Q: What does HSE06 hybrid DFT give for β-InCl in Cmcm?
A: The computed Eg^dir is 2.151 eV.

Task: estimate the DFT (PBEsol) result for GePdSiZr in #31.
Answer: V/N 16.2 Å³/atom

Task: estimate the SevenNet-0 (machine-learned potential) result for BaSeSnTe in #25.
Answer: lowest optical phonon frequency at Γ (imaginary shown as negative) 28.07 cm⁻¹

Task: estimate the HSE12s+SOC result for CuRu in #141.
Answer: computed Eg 0.00 eV

Task: estimate the r2SCAN+rVV10 result for ScZrFeCo in P4mm.
Answer: V/N 15.2 Å³/atom

Task: estimate the r2SCAN meta-GGA result for Ba3Ge2SrTe8 in #6 (remark: without LO-TO splitting).
Answer: ω_max(Γ) 238 cm⁻¹

Q: What does r2SCAN meta-GGA give for BaCdSr2 in #139 (at the lattice parameters of BaSr2Zn)?
A: The density of states N(E) averaged over approximately EF ± 0.2 eV is 0.904 states/eV per atom.

Q: What does B3LYP give for CaF8Y2 in #12?
A: The computed Eg^dir is 9.409 eV, the shear modulus (VRH average) is 27.12 GPa, the isotropic Young's modulus in the Voigt–Reuss–Hill (VRH) scheme is 70.55 GPa, the Poisson's ratio from the Hill-averaged bulk and shear moduli is 0.301, the longitudinal wave velocity of the polycrystalline aggregate is 5.247 km/s and the vt (polycrystal) is 2.800 km/s.

Task: estimate the DFT (PBEsol) result for Br4InK3 in #139 (+3.6% biaxial (001) strain at constant perpendicular cell length).
Answer: E(ε) − E(0) 10.89 meV per atom and average in-plane stress (σxx + σyy)/2 (tensile > 0) 1.237 GPa

Task: estimate the HSE06 hybrid DFT result for ZrNbAl3Ga in R3m.
Answer: V/N 16.4 Å³/atom

Task: estimate the MN12-SX result for KN2P in #227.
Answer: computed Eg^dir 3.755 eV

Task: estimate the HSE06 hybrid DFT result for Heusler Co2GaTa (-1.2% (001) biaxial strain) (remark: without LO-TO splitting).
Answer: ω_max(Γ) 247 cm⁻¹